Calculated properties

formula & system & method & remark & result \\
\hline
Zn+Sn co-substituted GaN in the zinc blende structure (cation site fractions: Zn 25%, Sn 25%) & stress-free, one quasi-random Ga24Zn12Sn12N48 cell & r2SCAN+rVV10 & - & effective coordination number of N 3.9; mean bond length of N 1.997 Å \\
hafnon (hafnium silicate) & Al–B defect pair (Al$_{Si}$–B$_{Si}$), in its lowest form at each charge & DD-r2SCAN & not checked against measurements & relaxation volume (charge -1, Fermi level at the valence band top) -0.4 Å³; relaxation volume (charge -1, Fermi level at the conduction band bottom) -4.3 Å³ \\
reaction Al(CH3CH(CH2)CH3)2(Me-amd)* → Al(CH3CH(CH2)CH3)(Me-amd)* + CH3CH(CH2)CH3* on Al/Cu-terminated η2-CuAl(001) (axes b < c < a) & Me-amd: N,N'-dimethylacetamidinate & harmonic transition-state theory on r2SCAN+rVV10//rev-vdW-DF2 & the same calculation in rev-vdW-DF2 missed its lab check on barriers & log10 of the forward rate constant in s⁻¹ (200 °C) 10.4; log10 of the forward rate constant in s⁻¹ (300 °C) 11.1; log10 of the forward rate constant in s⁻¹ (400 °C) 11.6; log10 of the backward rate constant in s⁻¹ (300 °C, per site at unit coverages) 1.4; log10 of the reaction probability per collision from the gas (300 °C) 0.0 \\
one H adatom on the clean monoclinic ZrO$_2$($\bar{1}$11) surface & - & r2SCAN+rVV10 & may depend on the cell and k-mesh & distance to the nearest O atom (at its lowest site) 0.96 Å; height above the clean surface's outermost atom (at its lowest site) 0.71 Å; Bader charge (at its lowest site) 0.58 e; magnitude of its Hirshfeld spin moment (at its lowest site) 0.00 μB \\